With HSE06 hybrid DFT, we obtain for the (100) surface of SnGeO4 in Cmmm (6.5 Å film) an ionization potential of 9.40 eV. Calculations on a sheet of Tl2O with HSE06 hybrid DFT yield an ionization potential of 5.20 eV.